DFT results

Compound & Space group & System & Functional & Remark & γ_surf [J m⁻²] \\
\hline
cubic OsMnVZr & F4̄3m & (110) surface plane, 8.8-Å-thick slab & PBE & doubtful & 2.33 \\